Computed values

clean (100) surface of TiN, MoCl5 adsorbed on a full inhibitor layer of isopropanol (bound by iPrOH → C3H7O* + ½ H2; 5.0 per nm²), in-plane cell area 1.78 nm² by r2SCAN+rVV10 (remark: the adsorbed precursor is ionized, so this holds only at about one per cell) => shortest chlorine–hydrogen distance, from the molecule to an inhibitor 2.66 Å, z(Mo, precursor) − z(top heavy atom, undisturbed layer) 2.6 Å, net charge of the adsorbed molecule by Bader charge analysis -0.88 e
clean tantalum (110) surface, HfCl4 adsorbed on a full inhibitor layer of aniline (bound by aniline → C6H6N* + ½ H2; 2.4 per nm²), in-plane cell area 1.23 nm² by r2SCAN+rVV10 => shortest chlorine–hydrogen distance, from the molecule to an inhibitor 2.30 Å, shortest hafnium–carbon distance, from the molecule to an inhibitor 2.31 Å, z(Hf, precursor) − z(top heavy atom, undisturbed layer) 2.3 Å, net charge of the adsorbed molecule by Bader charge analysis -0.27 e